PBEsol gives barium tantalum oxide (BaTaO3) (Pm-3m) a volume of 13.5 Å3/atom. r2SCAN+D3(BJ)-ATM gives the (100) surface of BaZrO3 (I4/mcm) (9.0 Å film) an electron affinity χ of 2.05 eV. PW91 gives a neutral Mg vacancy (site 1 of 3) in MgZnO2 (P3m1) (36-atom cell) (remark: doubtful: the moment doesn't fit the electron count, so bands are partly filled on this k-mesh) a net magnetic moment of the simulation cell (spin only) of 1.835 Bohr magnetons and a maximum local spin moment of 0.395 Bohr magnetons. r2SCAN predicts that a Cl dopant on a Se site (ClSe) in MoSSe (P-6m2) (1 in 8) (remark: doubtful) has a net magnetic moment of the simulation cell (spin only) of 0.127 Bohr magnetons and a maximum local spin moment of 0.038 Bohr magnetons. LAK gives the (110) surface of RbCl (Pm-3m) (8.2 Å film) (remark: doubtful: it includes the strain energy of another functional's geometry) a γ_surf of 0.26 J/m^2. r2SCAN predicts that chromatite (calcium chromate(VI)) has a formation energy of -2.53 eV/atom. Experiment gives it a formation enthalpy of -1379.1 kJ/mol (single crystal, 298 K). PBEsol predicts that a neutral Li vacancy defect (VLi) (site 2 of 6) in Li11Mg intermetallic (P-6m2) (48-atom cell, Li-rich) has a ΔEf of 0.51 eV. PBEsol gives a S dopant on a P site (SP) in In3NPAs (P3m1) (1 in 4) a density of states within about 0.4 eV of the Fermi energy of 0.122 states/eV per atom.